Simulation summary

Li2PaNpO6 in R-3 / DFT (r2SCAN) / mean Bader charge (Li): 0.90 e / mean Bader charge (Pa): 3.00 e / mean Bader charge (Np): 2.71 e / mean Bader charge (O): -1.25 e
SmRu3B2 in P6/mmm / DFT (r2SCAN) / mean Bader charge (Sm): 1.50 e / mean Bader charge (Ru): -0.29 e / mean Bader charge (B): -0.31 e
Y5Co2Au in I4/mcm / DFT (r2SCAN) / mean Bader charge (Y): 1.36 e / mean Bader charge (Co): -1.98 e / mean Bader charge (Au): -2.85 e
Sr2CuO2(CO3) in I-42m / r2SCAN+U / mean Bader charge (Sr): 1.63 e / mean Bader charge (Cu): 1.10 e / mean Bader charge (C): 2.36 e / mean Bader charge (O): -1.34 e
Ca10(PO4)6S in P-3 / DFT (r2SCAN) / mean Bader charge (Ca): 1.65 e / mean Bader charge (P): 3.87 e / mean Bader charge (O): -1.59 e / mean Bader charge (S): -1.50 e
RbRuOsO6 in Imma / DFT (r2SCAN) / mean Bader charge (Rb): 0.92 e / mean Bader charge (Ru): 2.12 e / mean Bader charge (Os): 2.68 e / mean Bader charge (O): -0.95 e
CaY2Se3 in P-3m1 / DFT (r2SCAN) / mean Bader charge (Ca): 1.47 e / mean Bader charge (Y): 1.70 e / mean Bader charge (Se): -1.62 e
YCu4Al8 in I4/mmm / DFT (r2SCAN) / mean Bader charge (Y): 1.48 e / mean Bader charge (Cu): -1.50 e / mean Bader charge (Al): 0.57 e
SrRh4B in P6/mmm / DFT (r2SCAN) / mean Bader charge (Sr): 1.37 e / mean Bader charge (Rh): -0.35 e / mean Bader charge (B): 0.04 e
TaNiRuZn in F-43m / DFT (r2SCAN) / mean Bader charge (Ta): 1.30 e / mean Bader charge (Ni): -0.46 e / mean Bader charge (Ru): -1.03 e / mean Bader charge (Zn): 0.19 e
CaZrGeO5 in P-1 / DFT (r2SCAN) / mean Bader charge (Ca): 1.64 e / mean Bader charge (Zr): 2.71 e / mean Bader charge (Ge): 2.46 e / mean Bader charge (O): -1.36 e
FrZnH3 in P21/c / DFT (r2SCAN) / mean Bader charge (Fr): 0.83 e / mean Bader charge (Zn): 0.66 e / mean Bader charge (H): -0.50 e
Mn2GaV2Se8 in Imm2 / DFT (r2SCAN) / mean Bader charge (Mn): 1.18 e / mean Bader charge (Ga): 1.08 e / mean Bader charge (V): 1.39 e / mean Bader charge (Se): -0.78 e
Ag6In in R-3 / DFT (r2SCAN) / mean Bader charge (Ag): -0.05 e / mean Bader charge (In): 0.31 e
PaCoAl in P-62m / DFT (r2SCAN) / mean Bader charge (Pa): 1.14 e / mean Bader charge (Co): -2.09 e / mean Bader charge (Al): 0.95 e
YCo4 in I4/mmm / DFT (r2SCAN) / mean Bader charge (Y): 1.73 e / mean Bader charge (Co): -0.43 e